Relaxed structures from a DFT study of interstitial H in amorphous In-Ga-Mg oxide (In:Ga:Mg = 1:1:1)

They can include metastable forms and reference structures, such as a clean host or a free molecule. Learned potentials proposed many of the starting structures, and made any amorphous part.

A periodic cell (Ga22HIn22Mg22O88, charge +1), relaxed in r2SCAN:
155
Lattice="12.3626 0 0 0 12.3626 0 0 0 12.3626" pbc="T T T"
Mg 9.312 2.823 0.037
O 11.529 3.96 0.024
Mg 2.697 2.914 0.433
O 4.885 3.383 0.379
Ga 5.053 5.226 0.614
In 3.074 9.164 0.551
O 6.676 6.101 0.659
Ga 10.681 5.429 1.01
Ga 0.151 8.226 1
O 9.005 4.522 1.128
O 0.125 6.408 1.226
O 4.978 8.442 1.175
O 10.881 9.063 1.152
In 6.809 9.695 1.204
Mg 4.237 12.052 1.229
O 5.903 0.688 1.32
Mg 11.039 11.06 1.319
O 0.628 11.556 1.419
Mg 12.23 2.908 1.637
O 8.325 8.241 1.567
O 8.337 11.178 1.614
O 3.423 1.44 1.685
Mg 1.937 5.486 1.897
O 3.951 5.946 1.935
O 9.898 1.918 1.954
Ga 5.165 2.314 1.951
O 1.728 3.589 1.978
O 1.64 8.938 2.046
In 7.963 0.915 2.086
Mg 7.917 6.221 2.191
O 7.011 2.704 2.53
Ga 9.917 8.296 2.613
O 11.39 4.408 2.716
O 9.965 6.471 2.655
Ga 1.719 10.808 2.69
O 3.576 10.956 2.717
Ga 4.827 7.403 2.759
Mg 9.411 3.743 2.931
O 10.653 11.282 3.2
O 0.115 1.866 3.339
In 2.248 2.091 3.349
O 6.404 10.079 3.311
Ga 11.739 6.19 3.434
Ga 8.768 10.906 3.392
O 6.497 7.162 3.521
O 4.662 3.119 3.574
O 11.754 8.123 3.602
O 1.309 6.188 3.713
In 10.666 0.949 3.843
O 7.931 4.829 3.841
Mg 1.511 8.165 3.853
O 3.663 8.136 3.96
Ga 4.954 10.964 4.01
O 8.498 0.231 4.101
O 9.163 9.241 4.066
Ga 6.539 3.425 4.157
O 0.864 10.531 4.262
Mg 12.073 3.542 4.431
Mg 11.303 9.863 4.434
O 5.561 0.241 4.593
Mg 7.256 8.841 4.636
O 10.1 2.878 4.706
O 2.407 0.545 4.812
Mg 3.856 4.354 4.913
O 1.894 3.494 4.965
Ga 7.082 6.04 4.953
O 11.594 5.39 5.213
O 5.769 4.817 5.321
Ga 0.947 11.962 5.478
Mg 7.295 0.265 5.708
O 11.622 0.366 5.7
O 7.235 2.523 5.696
Ga 3.565 8.685 5.714
O 4.356 10.382 5.707
O 1.777 8.243 5.825
In 1.275 5.949 5.858
In 4.144 0.803 5.985
O 7.458 7.426 6.031
Ga 8.962 3.161 6.11
O 7.411 10.324 6.061
O 3.285 5.711 6.253
O 10.995 9.683 6.31
O 4.149 2.963 6.43
Ga 2.259 2.992 6.755
O 8.591 4.874 6.85
In 10.504 6.016 6.84
O 1.279 11.009 7.003
In 5.931 3.795 7.201
In 0.372 9.015 7.186
In 9.153 9.607 7.229
O 8.452 0.264 7.315
O 0.936 4.123 7.305
O 4.47 8.246 7.266
O 0.112 6.858 7.431
In 5.767 10.085 7.38
In 10.475 0.491 7.475
O 5.501 0.428 7.561
O 2.54 1.33 7.564
O 9.977 2.645 7.615
Ga 4.073 6.488 7.722
O 9.657 7.566 7.86
O 5.718 5.729 8.105
In 7.541 6.915 8.079
Mg 11.81 3.2 8.247
O 7.504 9.044 8.514
O 12.166 1.224 8.557
Mg 7.164 0.747 8.735
O 7.057 2.886 8.661
O 10.819 4.979 8.737
Mg 0.733 5.476 8.746
O 10.332 10.988 8.69
In 1.416 12.142 8.68
O 2.711 6.271 9.046
In 4.204 1.295 9.062
In 8.866 3.972 9.061
O 0.823 9.361 9.17
H 9.529 11.193 9.216
O 5.557 10.545 9.365
O 4.236 3.32 9.552
O 8.332 5.978 9.768
O 3.13 12.119 9.809
O 0.543 3.617 9.926
In 10.426 6.806 9.915
Ga 7.152 9.988 10.114
In 1.86 7.889 10.223
O 8.029 11.687 10.169
Mg 3.41 4.92 10.344
O 0.252 6.395 10.45
O 5.878 1.216 10.462
O 10.206 8.765 10.49
In 11.688 10.137 10.498
O 0.495 11.926 10.641
In 12.204 1.75 10.672
In 6.027 3.381 10.654
Mg 4.157 10.691 10.675
O 10.165 1.753 10.815
O 3.743 8.615 11.005
O 8.033 3.675 11.063
O 4.987 5.675 11.158
Ga 9.343 0.145 11.254
Ga 0.504 4.778 11.411
O 7.246 8.784 11.494
Mg 5.604 7.546 11.692
Mg 8.175 5.485 11.824
Ga 6.477 0.262 11.898
O 2.262 4.746 11.948
O 0.969 8.927 11.864
O 10.521 11.319 11.864
O 9.908 6.503 11.993
Mg 9.28 8.424 12.178
O 5.672 10.987 12.16
Ga 1.45 12.16 12.233
O 8.11 1.053 12.3
O 1.19 1.646 12.26
O 3.007 11.191 12.338

A periodic cell (Ga22HIn22Mg22O88, charge +1), relaxed in HSE06:
155
Lattice="12.3626 0 0 0 12.3626 0 0 0 12.3626" pbc="T T T"
Mg 9.307 2.817 0.047
O 11.541 3.971 0.045
Mg 2.686 2.909 0.438
O 4.894 3.398 0.385
In 3.065 9.155 0.508
Ga 5.055 5.242 0.608
O 6.684 6.101 0.654
Ga 10.676 5.435 1.011
Ga 0.173 8.218 1.015
O 9.01 4.519 1.126
O 10.904 9.058 1.144
O 4.964 8.456 1.164
In 6.804 9.699 1.201
O 5.881 0.701 1.321
O 0.12 6.407 1.256
Mg 11.09 11.048 1.298
Mg 4.216 12.069 1.265
O 0.662 11.548 1.393
O 8.332 8.262 1.555
O 8.297 11.195 1.616
O 3.418 1.463 1.72
Mg 12.208 2.946 1.669
Mg 1.936 5.476 1.904
O 3.949 5.954 1.925
O 9.878 1.922 1.972
Ga 5.158 2.335 1.956
O 1.711 3.582 1.979
In 7.953 0.92 2.09
O 1.665 8.944 2.052
Mg 7.92 6.235 2.179
O 7.003 2.693 2.539
O 9.964 6.483 2.644
Ga 9.928 8.304 2.595
O 11.372 4.419 2.735
Ga 4.819 7.412 2.743
Ga 1.727 10.798 2.686
O 3.572 10.993 2.761
Mg 9.4 3.75 2.935
O 10.662 11.294 3.169
O 0.099 1.879 3.348
O 6.389 10.07 3.31
In 2.224 2.098 3.361
Ga 11.738 6.201 3.429
Ga 8.79 10.914 3.364
O 6.491 7.172 3.503
O 4.675 3.144 3.581
O 11.762 8.131 3.587
O 1.304 6.181 3.719
In 10.658 0.955 3.84
O 7.916 4.843 3.83
Mg 1.524 8.147 3.845
O 3.661 8.11 3.962
O 9.173 9.254 4.041
Ga 4.958 10.956 4.037
O 8.502 0.223 4.094
Ga 6.539 3.443 4.154
O 0.857 10.569 4.255
Mg 12.05 3.555 4.44
Mg 11.312 9.872 4.426
O 5.555 0.224 4.641
Mg 7.273 8.849 4.623
O 10.092 2.878 4.716
O 2.398 0.592 4.866
Mg 3.857 4.359 4.924
Ga 7.057 6.056 4.931
O 1.89 3.501 4.966
O 11.589 5.404 5.213
O 5.768 4.825 5.327
Ga 0.941 11.973 5.488
Mg 7.305 0.271 5.7
O 11.6 0.354 5.696
O 7.236 2.548 5.692
Ga 3.57 8.652 5.711
O 4.399 10.323 5.721
O 1.775 8.255 5.815
In 1.268 5.947 5.853
In 4.152 0.846 6.005
O 7.445 7.424 6.024
Ga 8.963 3.161 6.124
O 7.442 10.294 6.088
O 3.266 5.712 6.257
O 10.997 9.642 6.298
O 4.135 2.99 6.44
Ga 2.247 3.001 6.753
O 8.615 4.875 6.862
In 10.523 6.001 6.854
O 1.249 11.023 7.022
In 5.939 3.779 7.19
In 0.376 9.01 7.176
In 9.164 9.558 7.224
O 8.443 0.32 7.3
O 0.918 4.116 7.305
O 4.464 8.204 7.266
O 0.127 6.849 7.421
In 5.798 9.965 7.373
In 10.461 0.5 7.464
O 5.476 0.554 7.589
O 2.533 1.364 7.595
O 9.978 2.652 7.63
Ga 4.073 6.453 7.732
O 9.658 7.542 7.852
O 5.725 5.707 8.093
In 7.552 6.882 8.065
Mg 11.806 3.196 8.262
O 7.506 9.001 8.523
O 12.143 1.21 8.567
Mg 7.148 0.758 8.722
O 7.06 2.91 8.665
O 10.817 4.98 8.746
Mg 0.737 5.471 8.743
O 10.287 10.985 8.66
In 1.425 12.171 8.674
In 4.19 1.315 9.094
In 8.861 3.982 9.057
O 2.716 6.255 9.058
O 0.778 9.311 9.17
H 9.481 11.211 9.175
O 5.577 10.556 9.318
O 4.238 3.319 9.615
O 8.341 5.969 9.761
O 3.127 12.121 9.811
O 0.523 3.599 9.932
In 10.429 6.789 9.923
Ga 7.155 9.996 10.105
O 8.064 11.677 10.134
In 1.862 7.879 10.21
Mg 3.418 4.925 10.374
O 0.256 6.377 10.446
In 11.642 10.155 10.434
O 5.887 1.213 10.469
O 10.22 8.741 10.487
O 0.493 11.892 10.62
In 12.207 1.735 10.675
In 6.042 3.359 10.659
Mg 4.186 10.695 10.653
O 10.188 1.729 10.873
O 3.749 8.632 10.967
O 8.036 3.672 11.062
O 4.97 5.719 11.173
Ga 9.334 0.13 11.268
Ga 0.505 4.763 11.405
O 7.245 8.796 11.486
Mg 5.603 7.566 11.685
Mg 8.175 5.479 11.824
Ga 6.46 0.276 11.918
O 1.037 8.867 11.887
O 10.516 11.295 11.858
O 2.254 4.733 11.954
O 9.903 6.497 11.99
O 5.703 10.986 12.137
O 1.25 1.614 12.192
Mg 9.28 8.421 12.167
Ga 1.477 12.134 12.194
O 8.103 1.041 12.305
O 3.04 11.187 12.343

A periodic cell (Ga22HIn22Mg22O88, charge +1), relaxed in r2SCAN:
155
Lattice="12.3626 0 0 0 12.3626 0 0 0 12.3626" pbc="T T T"
O 11.58 3.939 0.003
H 9.431 11.193 0.313
Mg 2.755 2.932 0.45
O 4.916 3.374 0.372
Ga 5.051 5.217 0.618
In 3.066 9.154 0.594
O 6.681 6.079 0.665
Ga 0.156 8.19 0.925
Ga 10.69 5.396 0.998
O 9.028 4.474 1.083
O 5.997 0.707 1.202
O 0.151 6.381 1.151
O 4.963 8.397 1.187
O 10.917 9.065 1.186
In 6.771 9.637 1.167
Mg 4.332 12.053 1.176
Mg 11.285 11.032 1.403
O 8.336 11.117 1.491
O 0.754 11.656 1.472
O 8.331 8.232 1.583
O 3.495 1.431 1.701
Mg 12.199 2.902 1.655
In 8.048 0.911 1.914
O 9.975 1.907 1.907
Ga 5.251 2.289 1.938
Mg 1.916 5.474 1.923
O 3.938 5.913 1.949
O 1.72 3.57 1.968
O 1.585 8.955 2.05
Mg 7.906 6.212 2.204
O 7.101 2.658 2.545
O 9.97 6.469 2.626
Ga 9.933 8.299 2.64
O 11.379 4.409 2.716
Ga 1.784 10.824 2.747
O 3.635 10.93 2.674
Ga 4.795 7.371 2.781
Mg 9.367 3.687 2.887
O 10.64 11.266 3.189
O 0.112 1.851 3.344
In 2.246 2.06 3.321
O 6.46 10.094 3.276
Ga 8.724 10.881 3.294
Ga 11.674 6.168 3.5
O 4.747 3.129 3.551
O 6.462 7.138 3.551
O 1.246 6.199 3.709
O 11.665 8.113 3.746
In 10.653 0.932 3.843
O 7.926 4.813 3.833
O 3.606 8.145 3.933
Mg 1.403 8.184 3.855
O 8.479 0.207 3.984
Ga 4.992 10.961 3.983
O 9.149 9.267 4.071
Ga 6.587 3.35 4.191
O 0.821 10.527 4.265
Mg 12.061 3.518 4.433
Mg 11.198 9.896 4.54
O 5.557 0.25 4.559
O 10.097 2.859 4.675
Mg 7.258 8.823 4.654
O 2.4 0.497 4.765
O 1.925 3.46 4.946
Mg 3.904 4.31 4.916
Ga 7.076 5.997 4.976
O 11.578 5.352 5.248
O 5.819 4.736 5.396
Ga 0.929 11.968 5.482
Mg 7.316 0.225 5.611
O 4.26 10.44 5.649
O 11.622 0.4 5.725
O 7.301 2.404 5.689
Ga 3.494 8.727 5.67
O 1.715 8.261 5.818
In 1.282 5.942 5.856
In 4.133 0.753 5.962
O 7.505 7.392 6.015
O 7.246 10.348 6.004
Ga 8.981 3.132 6.1
O 3.306 5.713 6.218
O 4.156 2.917 6.421
O 10.895 9.942 6.487
Ga 2.262 2.956 6.74
O 8.629 4.832 6.847
In 10.479 6.049 6.851
O 1.254 11.007 7.007
O 4.425 8.292 7.201
In 0.297 9.025 7.187
In 5.84 3.829 7.328
O 0.964 4.125 7.284
In 9.005 10.05 7.333
O 8.533 12.307 7.292
O 0.108 6.871 7.423
In 5.642 10.168 7.353
O 2.563 1.274 7.532
O 5.474 0.296 7.566
In 10.572 0.465 7.586
O 9.976 2.559 7.608
Ga 4.074 6.537 7.684
O 9.704 7.619 7.902
O 5.73 5.82 8.102
In 7.595 7.01 8.072
Mg 11.816 3.224 8.237
O 7.513 9.137 8.497
O 12.307 1.299 8.562
O 7.091 2.812 8.611
Mg 7.144 0.705 8.655
O 10.821 4.96 8.723
Mg 0.743 5.485 8.742
In 1.39 12.101 8.715
In 4.179 1.284 9.049
In 8.861 3.978 9.024
O 2.719 6.301 9.018
O 0.818 9.405 9.155
O 10.36 11.487 9.254
O 4.328 3.37 9.395
O 5.409 10.386 9.362
O 8.329 5.99 9.747
O 0.609 3.703 9.909
In 10.421 6.826 9.894
O 3.07 12.155 9.875
Ga 7.038 9.961 10.117
In 1.855 7.914 10.21
O 7.757 11.718 10.21
Mg 3.429 4.923 10.292
O 0.257 6.433 10.438
In 11.647 10.174 10.441
O 5.792 1.225 10.461
O 10.216 8.786 10.553
Ga 9.472 0.085 10.746
O 10.248 1.793 10.687
In 12.292 1.84 10.668
In 6.033 3.337 10.68
Mg 4.109 10.684 10.708
O 0.415 11.921 10.763
O 8.041 3.667 11.018
O 3.717 8.583 11.047
O 5 5.64 11.153
Ga 0.546 4.832 11.428
O 7.22 8.731 11.473
Ga 6.621 0.184 11.749
Mg 5.566 7.515 11.666
Mg 8.177 5.458 11.815
O 0.964 8.97 11.844
O 2.314 4.754 11.933
O 9.917 6.479 11.977
O 8.255 0.995 12.129
O 5.683 10.96 12.136
O 10.252 11.369 12.106
O 1.326 1.666 12.186
Mg 9.261 8.364 12.192
Ga 1.535 12.19 12.228
Mg 9.358 2.756 12.293
O 3.04 11.169 12.354

A periodic cell (Ga22HIn22Mg22O88, charge +1), relaxed in HSE06:
155
Lattice="12.3626 0 0 0 12.3626 0 0 0 12.3626" pbc="T T T"
O 11.596 3.953 0.023
H 9.413 11.196 0.322
O 4.928 3.39 0.373
Mg 2.746 2.925 0.453
Ga 5.048 5.237 0.615
In 3.053 9.138 0.553
O 6.688 6.075 0.667
Ga 0.169 8.187 0.948
Ga 10.687 5.402 0.996
O 9.036 4.468 1.077
O 5.984 0.724 1.198
O 0.136 6.387 1.201
O 4.947 8.406 1.177
O 10.933 9.064 1.187
In 6.763 9.642 1.164
Mg 4.322 12.068 1.192
Mg 11.291 11.029 1.386
O 0.76 11.64 1.442
O 8.313 11.13 1.491
O 8.332 8.251 1.575
O 3.496 1.457 1.733
Mg 12.175 2.932 1.683
In 8.037 0.918 1.915
O 9.963 1.906 1.924
Ga 5.252 2.309 1.944
Mg 1.911 5.464 1.942
O 3.929 5.925 1.94
O 1.702 3.562 1.963
O 1.605 8.96 2.061
Mg 7.901 6.221 2.202
O 7.101 2.652 2.552
O 9.963 6.478 2.62
Ga 9.936 8.303 2.631
O 11.361 4.418 2.733
Ga 1.778 10.811 2.731
O 3.619 10.977 2.701
Ga 4.782 7.382 2.772
Mg 9.358 3.691 2.889
O 10.648 11.275 3.172
In 2.227 2.069 3.332
O 6.425 10.08 3.267
Ga 8.747 10.888 3.271
O 0.103 1.864 3.357
Ga 11.673 6.178 3.492
O 6.445 7.136 3.549
O 4.772 3.159 3.56
O 1.243 6.194 3.721
O 11.667 8.12 3.732
In 10.649 0.938 3.842
O 7.913 4.819 3.83
O 3.603 8.139 3.94
Mg 1.41 8.169 3.851
O 8.484 0.198 3.972
Ga 4.982 10.963 3.993
O 9.146 9.278 4.052
Ga 6.598 3.352 4.2
O 0.82 10.561 4.258
Mg 12.035 3.531 4.438
Mg 11.212 9.905 4.528
O 5.547 0.246 4.582
Mg 7.249 8.822 4.631
O 10.097 2.855 4.685
O 2.385 0.553 4.828
O 1.944 3.472 4.946
Mg 3.922 4.309 4.939
Ga 7.063 6.001 4.971
O 11.578 5.363 5.244
O 5.838 4.728 5.431
Ga 0.923 11.973 5.494
Mg 7.318 0.239 5.586
O 11.598 0.375 5.722
O 7.324 2.385 5.668
Ga 3.479 8.731 5.668
O 4.252 10.435 5.656
O 1.7 8.278 5.811
In 1.284 5.931 5.851
In 4.144 0.781 5.976
O 7.511 7.392 6.006
O 7.216 10.337 5.993
Ga 8.981 3.119 6.11
O 3.301 5.717 6.228
O 4.158 2.929 6.445
O 10.872 9.898 6.474
Ga 2.259 2.955 6.736
O 8.655 4.818 6.854
In 10.501 6.015 6.867
O 1.205 11.013 7.03
O 4.408 8.297 7.196
In 0.279 9.006 7.184
O 0.952 4.108 7.279
In 8.973 10.074 7.258
In 5.625 10.158 7.342
O 8.537 12.291 7.266
In 5.814 3.855 7.372
O 0.128 6.849 7.411
O 5.459 0.315 7.581
In 10.57 0.469 7.585
O 2.576 1.298 7.561
O 9.97 2.542 7.622
Ga 4.072 6.547 7.689
O 9.729 7.567 7.916
O 5.734 5.847 8.101
In 7.623 7.02 8.062
Mg 11.81 3.215 8.251
O 7.558 9.144 8.482
Mg 7.145 0.706 8.635
O 12.304 1.289 8.567
O 7.093 2.817 8.597
O 10.813 4.94 8.737
Mg 0.754 5.469 8.738
In 1.413 12.128 8.706
In 8.846 3.995 9.013
O 2.727 6.291 9.025
In 4.187 1.288 9.066
O 0.774 9.34 9.155
O 5.435 10.375 9.344
O 10.351 11.527 9.261
O 4.36 3.373 9.414
O 8.325 5.989 9.739
O 0.597 3.678 9.906
In 10.424 6.812 9.898
O 3.088 12.136 9.856
Ga 7.068 9.968 10.095
In 1.857 7.893 10.202
O 7.76 11.735 10.205
Mg 3.45 4.928 10.304
O 0.26 6.407 10.433
In 11.614 10.19 10.371
O 5.79 1.225 10.471
O 10.247 8.768 10.569
O 10.276 1.78 10.741
In 12.304 1.819 10.665
In 6.043 3.312 10.706
Mg 4.138 10.675 10.7
O 0.428 11.878 10.741
Ga 9.466 0.096 10.768
O 8.039 3.668 11.008
O 3.728 8.59 11.012
O 4.989 5.677 11.167
Ga 0.553 4.806 11.414
O 7.221 8.746 11.46
Mg 5.557 7.541 11.649
Ga 6.619 0.185 11.756
Mg 8.174 5.456 11.814
O 2.314 4.729 11.919
O 1.045 8.893 11.876
O 9.91 6.474 11.972
O 8.245 1.003 12.136
O 1.387 1.63 12.117
O 5.695 10.966 12.139
O 10.227 11.359 12.113
Mg 9.26 8.36 12.186
Ga 1.549 12.159 12.199
Mg 9.355 2.757 12.3
O 3.062 11.159 12.354

A periodic cell (Ga22HIn22Mg22O88, charge -1), relaxed in r2SCAN:
155
Lattice="12.3626 0 0 0 12.3626 0 0 0 12.3626" pbc="T T T"
Mg 9.292 2.832 0.048
O 11.555 3.977 0.021
O 4.881 3.406 0.41
Mg 2.707 2.929 0.457
In 3.115 9.112 0.506
Ga 5.094 5.244 0.642
O 6.713 6.115 0.684
Ga 0.223 8.198 0.911
Ga 10.691 5.428 1.012
O 9.021 4.522 1.136
O 10.956 9.05 1.094
O 0.123 6.392 1.234
O 5.009 8.43 1.203
In 6.806 9.699 1.221
Mg 4.258 12.034 1.213
O 5.919 0.685 1.32
Mg 11.064 11.053 1.29
O 0.626 11.572 1.422
Mg 12.262 2.912 1.633
O 8.367 8.271 1.576
O 8.307 11.187 1.622
O 3.432 1.431 1.682
Ga 5.172 2.3 1.948
Mg 1.959 5.488 1.868
O 9.902 1.923 1.972
O 1.752 3.595 2.016
O 3.982 5.943 1.963
O 1.649 8.958 2.037
In 7.965 0.919 2.075
Mg 7.949 6.249 2.211
O 7.015 2.712 2.531
O 9.985 6.48 2.647
Ga 9.987 8.313 2.593
O 11.4 4.402 2.725
Ga 1.733 10.799 2.67
O 3.592 10.982 2.744
Ga 4.854 7.406 2.783
Mg 9.424 3.741 2.941
O 10.657 11.275 3.177
O 0.12 1.863 3.343
In 2.263 2.08 3.358
Ga 11.759 6.194 3.424
O 6.422 10.074 3.355
Ga 8.777 10.905 3.383
O 6.528 7.172 3.539
O 4.661 3.109 3.574
O 11.758 8.13 3.599
O 1.321 6.196 3.696
O 7.941 4.838 3.835
Mg 1.512 8.18 3.83
In 10.673 0.942 3.85
O 3.672 8.147 3.947
Ga 4.953 10.948 4.045
O 8.5 0.23 4.097
Ga 6.537 3.443 4.146
O 9.201 9.247 4.05
O 0.857 10.554 4.243
Mg 12.087 3.547 4.439
Mg 11.306 9.861 4.471
O 5.541 0.222 4.659
O 10.106 2.878 4.719
Mg 7.326 8.852 4.684
O 2.399 0.558 4.825
Mg 3.845 4.345 4.913
O 1.879 3.485 4.969
Ga 7.095 6.036 4.968
O 11.604 5.409 5.212
O 5.766 4.82 5.309
Ga 0.931 11.969 5.478
Mg 7.295 0.267 5.7
O 11.588 0.336 5.716
O 7.229 2.547 5.684
Ga 3.587 8.626 5.722
O 4.376 10.335 5.739
O 1.784 8.242 5.788
In 1.279 5.981 5.856
In 4.101 0.783 6.045
O 7.513 7.409 6.038
Ga 8.968 3.147 6.131
O 7.483 10.326 6.119
O 3.288 5.73 6.216
O 11.051 9.589 6.34
O 4.119 2.978 6.433
Ga 2.232 2.984 6.766
O 8.606 4.876 6.844
In 10.531 6.034 6.86
O 1.376 11.027 6.968
O 4.657 8.104 7.136
In 5.934 3.745 7.186
In 0.474 9.046 7.25
O 8.371 0.431 7.307
O 0.918 4.134 7.296
In 9.252 9.671 7.399
In 5.816 9.964 7.374
In 10.418 0.5 7.533
O 0.142 6.869 7.452
O 5.42 0.564 7.631
O 2.486 1.333 7.593
O 9.993 2.666 7.631
Ga 4.088 6.421 7.733
O 9.67 7.559 7.899
O 5.748 5.667 8.105
In 7.563 6.89 8.079
Mg 11.82 3.215 8.268
H 2.531 8.621 8.342
O 12.164 1.237 8.58
O 7.501 9.01 8.556
Mg 7.077 0.769 8.744
O 7.047 2.903 8.696
O 10.809 4.973 8.748
O 10.216 11.112 8.658
In 1.317 12.029 8.741
Mg 0.81 5.488 8.754
O 2.762 6.137 9.041
In 4.092 1.315 9.127
In 8.869 3.972 9.083
O 0.58 9.686 9.239
O 5.562 10.582 9.318
O 4.178 3.325 9.632
O 8.339 5.976 9.786
O 0.576 3.655 9.942
In 10.466 6.818 9.923
O 3.053 12.097 9.852
In 1.977 8.094 9.973
Ga 7.138 10.003 10.119
In 11.316 10.376 10.287
O 7.805 11.783 10.327
Mg 3.405 4.935 10.42
O 0.255 6.438 10.409
O 5.778 1.247 10.519
O 10.103 8.765 10.472
In 12.215 1.804 10.693
In 6.007 3.386 10.666
Mg 4.181 10.7 10.673
O 0.386 12.022 10.727
O 10.155 1.808 10.792
O 3.919 8.661 10.981
O 8.013 3.69 11.085
Ga 9.287 0.212 11.178
O 5.011 5.683 11.189
Ga 0.509 4.856 11.408
O 7.24 8.815 11.517
Mg 5.598 7.583 11.666
Mg 8.183 5.496 11.828
Ga 6.515 0.23 11.853
O 1.272 8.665 11.859
O 10.368 11.347 11.893
O 2.25 4.779 12.018
O 9.919 6.508 12.002
Mg 9.273 8.429 12.177
O 5.635 10.993 12.197
Ga 1.449 12.183 12.239
O 8.108 1.12 12.309
O 1.19 1.685 12.309
O 2.983 11.178 12.359

A periodic cell (Ga22HIn22Mg22O88, charge -1), relaxed in HSE06:
155
Lattice="12.3626 0 0 0 12.3626 0 0 0 12.3626" pbc="T T T"
O 11.562 3.987 0.043
Mg 9.291 2.831 0.057
O 4.891 3.424 0.413
Mg 2.697 2.927 0.457
In 3.125 9.118 0.484
Ga 5.094 5.264 0.636
O 6.722 6.109 0.682
Ga 0.241 8.19 0.926
Ga 10.686 5.436 1.011
O 9.026 4.518 1.136
O 10.976 9.045 1.088
O 5.002 8.44 1.198
In 6.803 9.701 1.221
Mg 4.253 12.047 1.228
O 5.906 0.706 1.314
O 0.115 6.394 1.269
Mg 11.105 11.04 1.271
O 0.652 11.567 1.397
O 8.374 8.29 1.565
O 8.273 11.205 1.621
O 3.428 1.449 1.707
Mg 12.248 2.95 1.661
Mg 1.958 5.482 1.872
O 9.88 1.926 1.996
Ga 5.164 2.319 1.952
O 1.742 3.591 2.015
O 3.979 5.95 1.957
O 1.669 8.967 2.034
In 7.949 0.929 2.087
Mg 7.951 6.257 2.201
O 7.003 2.707 2.544
O 9.983 6.49 2.638
Ga 9.996 8.317 2.577
O 11.388 4.411 2.743
Ga 1.741 10.8 2.663
Ga 4.846 7.411 2.773
O 3.59 11.011 2.766
Mg 9.42 3.75 2.949
O 10.669 11.289 3.148
O 0.111 1.876 3.349
In 2.247 2.087 3.366
Ga 11.763 6.204 3.416
O 6.405 10.066 3.352
Ga 8.802 10.914 3.354
O 6.522 7.177 3.522
O 4.665 3.121 3.585
O 11.767 8.138 3.58
O 1.321 6.193 3.703
In 10.669 0.952 3.846
O 7.93 4.848 3.832
Mg 1.527 8.168 3.821
O 3.67 8.131 3.951
O 9.208 9.26 4.024
O 8.505 0.22 4.093
Ga 4.953 10.942 4.062
Ga 6.535 3.453 4.15
O 0.857 10.59 4.233
Mg 12.072 3.559 4.449
Mg 11.321 9.868 4.456
O 5.539 0.205 4.7
O 10.103 2.88 4.732
Mg 7.338 8.86 4.669
O 2.394 0.596 4.868
Mg 3.843 4.348 4.926
Ga 7.073 6.049 4.948
O 1.878 3.487 4.971
O 11.602 5.426 5.212
O 5.762 4.827 5.312
Ga 0.925 11.982 5.485
Mg 7.309 0.244 5.696
O 11.57 0.33 5.708
O 7.229 2.569 5.687
Ga 3.584 8.609 5.724
O 4.402 10.296 5.746
O 1.777 8.256 5.781
In 1.272 5.991 5.853
O 7.498 7.408 6.029
In 4.112 0.828 6.055
Ga 8.968 3.146 6.142
O 7.498 10.302 6.133
O 3.269 5.731 6.223
O 11.051 9.555 6.315
O 4.112 3.001 6.451
Ga 2.221 2.993 6.766
O 8.623 4.874 6.856
In 10.546 6.021 6.87
O 1.335 11.04 6.985
O 4.644 8.084 7.142
In 5.943 3.743 7.179
In 0.463 9.043 7.246
O 8.363 0.441 7.302
O 0.9 4.126 7.296
O 0.149 6.86 7.444
In 9.258 9.637 7.375
In 5.833 9.898 7.369
In 10.406 0.493 7.523
O 2.485 1.36 7.617
O 9.98 2.658 7.647
O 5.399 0.64 7.652
Ga 4.084 6.403 7.739
O 9.67 7.543 7.885
O 5.752 5.659 8.09
In 7.571 6.875 8.066
Mg 11.806 3.211 8.277
H 2.533 8.606 8.339
O 12.143 1.225 8.579
O 7.508 8.986 8.557
O 10.215 11.086 8.608
Mg 7.068 0.773 8.738
O 7.044 2.918 8.699
In 1.332 12.064 8.73
O 10.795 4.971 8.75
Mg 0.813 5.484 8.75
In 4.086 1.333 9.149
In 8.855 3.988 9.071
O 2.764 6.124 9.052
O 0.548 9.617 9.242
O 5.588 10.589 9.287
O 4.184 3.32 9.7
O 8.34 5.974 9.776
O 3.059 12.101 9.845
O 0.548 3.629 9.943
In 10.464 6.81 9.926
In 1.984 8.09 9.967
Ga 7.152 10.007 10.106
In 11.296 10.37 10.246
O 7.824 11.78 10.336
Mg 3.414 4.944 10.445
O 0.237 6.409 10.404
O 5.789 1.234 10.521
O 10.106 8.751 10.469
In 12.216 1.778 10.688
In 6.022 3.351 10.681
Mg 4.208 10.709 10.655
O 0.395 11.994 10.699
O 10.177 1.782 10.85
O 3.928 8.69 10.962
O 8.015 3.688 11.079
Ga 9.288 0.202 11.22
O 4.987 5.739 11.207
Ga 0.503 4.832 11.395
O 7.235 8.829 11.512
Mg 5.591 7.612 11.656
Mg 8.181 5.493 11.825
Ga 6.518 0.229 11.864
O 1.315 8.589 11.874
O 10.385 11.325 11.882
O 2.235 4.763 12.016
O 9.912 6.502 11.998
Mg 9.268 8.422 12.165
O 5.643 10.998 12.203
Ga 1.467 12.167 12.205
O 8.104 1.119 12.325
O 1.234 1.661 12.252
O 3.002 11.177 12.358
